DFT results

At the r²SCAN level, Ag2CdMg in Fm-3m shows a calculated band gap of 0.0 eV. According to HSE06, F4RbSc in Cmcm has a calculated band gap of 8.7 eV. According to HSE06, MnCl2·H2O in Pnma has a calculated band gap of 4.9 eV. At the HSE06 level, Ca2ZnPb in Fm-3m shows a calculated band gap of 0.0 eV. According to r2SCAN+rVV10, C13H11CoNO6 in P-1 has a calculated band gap of 1.6 eV. At the HSE06 level, BiInSe2 in R-3m shows a calculated band gap of 0.0 eV. According to HSE06, CaAuSb in P63mc has a calculated band gap of 0.0 eV. According to r²SCAN, AgGe4Pd3Y2 in P-4m2 has a calculated band gap of 0.0 eV. At the HSE06 level, Bi2KO5Rb3 in Cm shows a calculated band gap of 4.0 eV. According to HSE06, F8K2Ta in P-1 has a calculated band gap of 4.4 eV. According to r2SCAN+rVV10, AsCl13PTa in Cmc2_1 has a calculated band gap of 3.2 eV. According to HSE06, Cu2NdO2Se2Tb in P4mm (remark: 4f levels left out) has a calculated band gap of 2.4 eV. According to HSE06, I2O6Pb3Se2 in C2/c has a calculated band gap of 3.7 eV. At the HSE06 level, Cl2Na2Nb2O5 in I4/mmm shows a calculated band gap of 2.9 eV. According to HSE06, K7BaLu2B15O30 in R32 has a calculated band gap of 6.2 eV. At the HSE06 level, CaO3Se in P2_1/c shows a calculated band gap of 5.7 eV. According to HSE06, AgF6K2Mg in P4/mmm has a calculated band gap of 2.0 eV. At the HSE06 level, GeO8P2Sn in C2/m shows a calculated band gap of 5.3 eV. At the HSE06 level, BaCr2Nb2O11 in C2 shows a calculated band gap of 2.2 eV. At the HSE06 level, TlGeClF2 in P21/m shows a calculated band gap of 4.3 eV. According to HSE06, Ca7GeN6 in Pbcn has a calculated band gap of 2.8 eV. According to HSE06, Er(OH)2Cl in P21/m (remark: 4f levels left out) has a calculated band gap of 6.2 eV. At the HSE06 level, Li2Mg3O6Pb in C2/m shows a calculated band gap of 3.5 eV. According to HSE06, NbSnTiV in F-43m has a calculated band gap of 0.0 eV. At the HSE06 level, Ag6Ge2O7 in P2_1 shows a calculated band gap of 1.1 eV. According to HSE06, IMnSbSe2 in C2/m has a calculated band gap of 1.8 eV. At the r²SCAN level, Ag3As2Ca3Sb in P-62m shows a calculated band gap of 0.0 eV. At the HSE06 level, BeS4Zn3 in R3m shows a calculated band gap of 3.8 eV. According to r²SCAN, Sc2Rh5Te in Pbam has a calculated band gap of 0.0 eV. According to HSE06, PbSe in P6_3mc has a calculated band gap of 0.5 eV. Measurements on PbSe (Fm-3m) find a band gap of 0.27 eV (approximate). At the HSE06 level, F7NaSc2 in Cmmm shows a calculated band gap of 8.4 eV. According to HSE06, KNiU2S4 in Cmcm has a calculated band gap of 0.3 eV.